Simulation summary

With MACE-MPA-0 (machine-learned potential), we obtain for BiInTi6 [P-6m2] a lowest optical phonon at the zone centre (negative if imaginary) of 65.27 cm⁻¹.